Calculated properties

Compound  Space group  Method  Remark  Result  measured
CaAsP  Pm  r²SCAN  -  46 component of the elastic stiffness tensor in Voigt notation 2.6 GPa  -
YCuTe2  Pnma  r2SCAN+rVV10  -  cell volume per atom 28 Å^3/atom  -
Rb2CeBiSe4  P2/m  r2SCAN+rVV10  -  mh* (∥ b) 32 m_e  -
Zn(VO)2(PO4)2  Fdd2  r2SCAN+U  -  average Zn Bader charge 1.47 e; average V Bader charge 2.23 e; average P Bader charge 3.88 e; average O Bader charge -1.37 e  -
K2LaNb6Cl18  R-3  r²SCAN  -  average electron effective mass 42.00 m_e  -
ScNi9Sn2  P4/mmm  r²SCAN  -  number of electrons in occupied 5p states per Sn atom 3.0; centre of gravity of the occupied Sn 5p states with respect to the Fermi energy -4.60 eV  -
Rb2NaCrI6  C2/m  r2SCAN+U+rVV10  -  average electron effective mass 7.70 m_e  -
CsPtHCl6  P1  r2SCAN+rVV10 shifted to the HSE06 gap  -  long-wavelength index of refraction 1.92; high-frequency dielectric constant 3.70; RI at 589 nm 2.01; optical birefringence (λ → ∞) 0.086; double refraction for 589 nm light 0.098; Abbe coefficient 12  -
La2YIn  I4/mmm  r²SCAN  -  Drude plasma frequency 3.72 eV; rms Fermi velocity ⟨v_F²⟩^(1/2) 3.86 ×10⁵ m/s; bulk resistivity × electron mean free path 14.4 ×10⁻¹⁶ Ω m²; ħω_p,min 3.38 eV; plasma frequency along the direction where it is highest 3.88 eV; ρλ product along the best axis 12.8 ×10⁻¹⁶ Ω m²  -
Sn2Sb2Se5  P-3m1  r2SCAN+rVV10  -  valence-band separation Ev1 − Ev2 0.36 eV  -
Ta3GaSi  Cmmm  r²SCAN  -  average Ta Bader charge 0.74 e; average Ga Bader charge -0.96 e; average Si Bader charge -1.26 e  -
Sr2Pd6ZnSi  C2/m  r²SCAN  -  imaginary dielectric function ε2 (interband only) at 3 eV 11; imaginary dielectric function ε2 (interband only) at 5 eV 4.1  -
DyTl3  Pm-3m  r²SCAN  -  Fermi-level DOS including spin-orbit effects 0.55 per eV per atom  -
SrPtH3  C2/c  r²SCAN  -  electron DOS mass mde 0.43 m_e; effective density of states for electrons at room temperature 7e+18 cm^-3; energy difference between the first and second conduction bands 0.30 eV; hole eff. mass 1.2 m_e; valence-band density-of-states effective mass 3.7 m_e; effective density of states for holes at room temperature 1.8e+20 cm^-3  -
BiInS2  C2/m  r2SCAN+rVV10  metallic, and in good metals electrons carry most of the heat  ratio of bulk to shear moduli (K/G) 3.36; vl 3.36 km/s; transverse wave speed cT 1.55 km/s; average sound velocity 1.75 km/s; Debye temperature TD 174 K; minimum phonon thermal conductivity 0.40 W m-1 K-1  -
Rb2AgGaF6  Fm-3m  r2SCAN + SOC  -  r2SCAN+SOC band gap 3.00 eV  -
LiRhGeO4  Imma  r²SCAN  -  ratio of bulk to shear moduli (K/G) 1.80; vl 6.75 km/s; transverse wave speed cT 3.82 km/s; average sound velocity 4.24 km/s; Debye temperature TD 579 K; minimum phonon thermal conductivity 1.7 W m-1 K-1  -
TlBiSeS  R3m  r2SCAN+rVV10  -  number of electrons in occupied 4p states per Se atom 4.5; selenium 4p band centre (filled states only, valence band top at zero) -2.55 eV; number of electrons in occupied 3p states per S atom 4.7; sulfur 3p band centre (filled states only, valence band top at zero) -2.76 eV  -
NiPd2Pt  C2/m  r²SCAN  -  optical dielectric constant (real part, 633 nm) -16; ε2 at 633 nm 23  -
Sr2Zn(OH)6  P21/c  r²SCAN  -  magnitude of the Zn quadrupole coupling constant 24.3 MHz; highest nuclear quadrupole resonance frequency of zinc 7.13 MHz  -
low-temperature phase MnBi  P63/mmc  r²SCAN  -  magnetization M 2.0 μ_B/atom  saturation moment per atom 1.9 μB (NiAs type)
K2TiSi6O15  Cc  r²SCAN  -  valence-band separation Ev1 − Ev2 0.00 eV  -
K(F2)2(HF2)  C2/m  r²SCAN  -  enthalpy of formation -1.2 eV atom⁻¹  -
Hf6AuAl2  P-62m  r²SCAN  -  CIE 1976 lightness 79; CIELAB a* -1; CIE 1976 b* coordinate -1; C* (CIELAB color) 2  -
Rb2PaCl6  P-3m1  r2SCAN+rVV10 shifted to the HSE06 gap  -  ordinary index no at 589 nm (E ⊥ c) 1.71; RI at 589 nm (along c) 1.69  -
CaLaMnSnO6  P1  r2SCAN+U  -  size of the spin moment per manganese atom with spin-orbit interaction included 3.35 μ_B; total spin magnetic moment with spin-orbit coupling 4.00 μB per formula unit  -
C8H24Cl4N2Pb  Cmc21  r2SCAN+rVV10  -  dNN(N–H) 1.02 Å; dNN(H–C) 1.09 Å; dNN(H–Cl) 2.15 Å; dNN(Pb–Cl) 2.83 Å  -
HfZrCO  R3m  r²SCAN  -  unscreened Drude plasma energy 5.73 eV; lowest principal unscreened plasma frequency 3.37 eV; position of the lowest plasmon resonance 16.95 eV; Q_LSP (−ε′/ε″) at 633 nm 0.22; opaque-surface solar absorptance α_sol 33 %; T_vis of a 10 nm film 42 %  -
Hf3Pd2Zn4  C2/m  r²SCAN  -  D(EF) 0.50 per eV per atom  -
PtZr6N4  Cmcm  r²SCAN  -  cell volume per atom 14 Å^3/atom  -
Cu2NiO4  C2/c  r2SCAN+U  -  valence-band separation Ev1 − Ev2 within the VBM spin channel 0.07 eV  -
V5W2Mo5  C2/m  r²SCAN  -  compression modulus 248 GPa  -